First-principles data

Cu₂AuAg₂ (Cm, no. 8) by rev-vdW-DF2 (remark: doubtful: it includes the strain energy of another functional's geometry) → energy of mixing from Au3Cu2 and Ag3Cu2 in the C2/m structure -22.23 meV/atom